Simulation summary

orthorhombic RbGe$_3$As$_3$ (No. 62) by DFT-HSE06 => computed direct gap E$_g$^dir 1.34 eV
monoclinic Co$_3$PdO$_6$ (No. 10) by DFT-r2SCAN => computed direct gap E$_g$^dir 0.52 eV
tetragonal AgZn$_2$InS$_4$ (No. 121) by DFT-HSE06 => computed direct gap E$_g$^dir 2.21 eV
cubic perovskite BaSiO$_3$ by DFT-HSE06 => computed direct gap E$_g$^dir 3.15 eV
MgBe2Te3 (Cmc21) by DFT-HSE06 => computed direct gap E$_g$^dir 3.36 eV, computed band gap in the presence of spin-orbit coupling 2.85 eV
tetragonal Rb$_2$KScF$_6$ by DFT-HSE06 => computed direct gap E$_g$^dir 8.89 eV
tetragonal Mg$_2$CdZn$_2$Te$_5$ (No. 119) by DFT-HSE06 => computed direct gap E$_g$^dir 2.33 eV
monoclinic Ba$_3$Si$_2$As$_4$ (No. 15) by DFT-HSE06 => computed direct gap E$_g$^dir 1.40 eV, computed band gap in the presence of spin-orbit coupling 1.33 eV